First-principles data

1. Si(100)-(2×1), with one H on each dimer atom, then modified (added HF: 0.8 per nm²), recoil ejection of H from the surface, kick along the outward normal to the H atom, which has 1 H-Si bond to the surface and lies 0.01 Å below the highest atom, 1.18 nm² cell at 0 K: r²SCAN+rVV10 on r²SCAN geometries (remark: the same calculation in r2SCAN missed its lab check on differences between elements' cohesive energies) single-point removal energy of neutral H with no geometry optimization 3.52 eV
2. fluorinated monoclinic HfO2(001), with 7.6 bridging F per nm², then modified (added HF: 5.7 per nm²), recoil ejection of H2O from the surface, kick along the outward normal to the group H2O as a whole, which has 1 O-Hf bond to the surface and whose O lies 0.31 Å below the highest atom, 1.06 nm² cell at 0 K: r²SCAN+rVV10 on r²SCAN geometries (remark: not checked against measurements) energy cost of removing a neutral H2O group with both fragment and surface held rigid 1.93 eV